| formula | case | theory | remark | result |
|---|---|---|---|---|
| bare, unpassivated NiSi(010) (space group No. 62, Pnma setting, b shortest) | B atom (in B2H5; bonded to 3 H and B, and to Si and Ni of the surface) of reacted B2H6 (split into B2H5 (on Ni and Si) and H (on Si)), surface coverage 0.89 nm⁻² | r2SCAN+rVV10 | the thin slab distorts; the surface is metastable, as it has a lower form; other products may be lower | shortest bond length B-H 1.27 Å; longest bond length B-H 1.33 Å; bond length B-B 1.75 Å; bond length B-Si (to the surface) 1.98 Å; bond length B-Ni (to the surface) 2.21 Å; height above the adsorbate-free surface's top heavy atom 1.9 Å |
| β-Si3N4 (0001) with surface densities of 6.0 nm⁻² for NH2 and 6.0 nm⁻² for NH | B atom (in B2H5; bonded to 3 H and B, and to N of the surface; one of 2 alike) of the adsorbed product of the step N-H* + B2H6 → N-B2H5* + H2, surface coverage 0.67 nm⁻² | r2SCAN+rVV10 | the product may have lower forms | shortest bond length B-H 1.20 Å; longest bond length B-H 1.34 Å; bond length B-B 1.87 Å; bond length B-N (to the surface) 1.55 Å; height above the adsorbate-free surface's top heavy atom 1.3 Å |